Simulation summary

amorphous MoO3 with 4.1 OH per nm² (a model of molybdenum's native oxide) versus amorphous HfO2 with 6.7 OH per nm², initial uptake of tetrakis(dimethylamido)hafnium after the inhibitor (dimethylamino)trimethylsilane (100 Pa; a full layer wherever it stays), precursor at 10 Pa by transition-state theory on r2SCAN+rVV10 (no better than guessing on published processes) (remark: this method missed its lab check on sticking probabilities; first steps on ideal surfaces, not a film's selectivity; one patch of a glass that a learned potential made; the limits are for a further step that takes 1 s or no time; this approach missed its lab check on selectivity; uptake on HfO2 is rough; uptake on oxidised Mo is rough) → lower limit of log10 of the uptake rate on oxidised Mo over that on HfO2 (150 °C) -3.2, upper limit of log10 of the uptake rate on oxidised Mo over that on HfO2 (150 °C) 9.7